DFT results

compound, symmetry, system, functional, remark, result, experimental value
PtNiAgCu5, Pmm2, +1.5% uniaxial strain along [001], DFT (r2SCAN), -, "near-Fermi-level density of states (DOS, window half-width ≈ 0.2 eV) 0.404 states/eV per atom", -
α-Zn3P2, P42/nmc, +1.6% biaxial strain in the (001) plane, DFT-PBE, -, theoretical E_g 0.2 eV, "unstrained Zn3P2 (tetragonal, P42/nmc): band gap = 1.5 eV (direct)"
SnHfO4, P-421m, -, DFT-PBEsol, -, theoretical E_g^dir 2.295 eV, -
WSTe, R3m, -, PBE+D3(BJ), doubtful: the gap is so narrow that the bands may be crossed or inverted, theoretical E_g^dir 0.036 eV, -